Calculated properties

| Formula | Symmetry | Case | Functional | Remark | Result |
|---|---|---|---|---|---|
| amorphous In-Ga-Zn-O (In:Ga:Zn = 2:2:1) | - | Ga atom (bonded to 5 O; 2.84 Å from the defect) at interstitial H (charge -1; as a hydroxyl; nearest metals Zn at 2.3 Å, Zn at 2.4 Å, Ga at 2.7 Å, Zn at 2.7 Å and Ga at 2.7 Å) | LAK on r2SCAN geometries | such values missed their lab check; a learned potential made the glass; the structure isn't a minimum in HSE06; metals trap two of the electrons, and in HSE06 such forms are almost never as stable as charge +1 | ⁷¹Ga QCC (C_Q) 11.1 MHz |
| rutile TaO2 | P42/mnm | r2SCAN structure | PBEsol + Boltzmann transport with a constant mean free path | the same calculation in r2SCAN missed its lab check; the lattice has imaginary phonons at 295 K in one or more functionals; so anisotropic that a polycrystal's value can lie far from the mean | n_H(295 K) from the magnitude of the mean Hall coefficient 3.75 ×10²² cm⁻³; μ_Hall/ℓ (T = 295 K, MFP ℓ in nm) 1.46 cm²/Vs |
| near-interface dangling-bond defect on a Si atom bonded to three other Si atoms, in Hf0.5Zr0.5O2/SiO2 on (001) silicon | - | 0.6 Å into the Si from interface 1, the upper (001) face of Si against SiO2 | DFT-HSE06 | one site in one model; this method failed its lab check | defect level for the vertical transition from charge 0 to -1, measured from the silicon valence band edge 1.11 eV; reorganisation energy released in charge state -1 after vertical charge transition from 0 0.29 eV; defect level for the vertical transition from charge -1 to 0, measured from the silicon valence band edge 0.41 eV; reorganisation energy released in charge state 0 after vertical charge transition from -1 0.40 eV; mass-weighted displacement ΔQ between charge states 0 and -1 2.9 amu^½ Å |
| hydroxylated α-Al2O3(0001) surface with 15.3 bridging OH groups per nm² | - | surface O atom (bonded to H and 2 Al, and to Hf of the adsorbate; donating 2 H bonds to O; level with the adsorbate-free surface's top heavy atom; O-Al 1.86 to 2.09 Å, O-adsorbate Hf 2.25 Å) beside the adsorbed product of the step O-H* + HfI4 → O-HfI3* + HI, coverage 0.73 per nm² | r2SCAN on r2SCAN+rVV10 geometries | the product may have lower forms | ground-state Bader charge of O -1.50 e; Bader atomic charge q(O) in the core-hole final state, hole charge counted -1.11 e |
| Rh | Fm-3m | in tension along [210], other stresses relaxed | DFT-r2SCAN | - | ε_trans (⊥ load, ⊥ [001]) at ε_axial = +11.2% -1.3 %; ε_trans (⊥ load, ⊥ [001]) at ε_axial = +12.5% -1.3 % |
| amorphous SiO2 with a surface OH density of 4.1 nm⁻² | - | band of the rock of CH3 bonded to O (4 modes per cell) at the reacting site after the step O-H* + SiPh(OMe)3 → O-SiPh(OMe)2* + MeOH, 1.5 nm² cell | r2SCAN+rVV10 | such values missed their lab check in r2SCAN+rVV10; one small patch, and a learned potential made the glass; the product may have lower forms | intensity-weighted band centre (harmonic) 1205 1/cm; harmonic frequency with H replaced by D 929 1/cm |
| HZO | Pc | Al incorporated on the Zr sublattice neighboring C incorporated on the O sublattice (AlZr–CO), an ordered alloy, in its lowest form at each charge | DFT-HSE06 | not checked against measurements | (+3/0) defect level above the top of the valence band 3.40 eV; dε(+3/0)/dP, referenced to the VBM 0 meV/GPa; pressure coefficient of the energy separation from the (+3/0) level up to the CBM 11 meV/GPa |
| the reaction SiHCl3* → SiCl3* + H* on Co/Si-terminated CoSi(100) precovered with 7.7 O per nm² | - | 1.17 nm² cell | rev-vdW-DF2 | this method missed its lab check on clean surfaces' barriers; the layer has a lower arrangement that the search missed; the surface itself rearranges; counts from the reactant's rearranged layer; the barrier may be too low, as DFT didn't follow the whole path; it binds differently on the clean surface; the clean surface's value is doubtful | ΔΔE_TS (covered − clean, each vs. gas phase) 0.59 eV |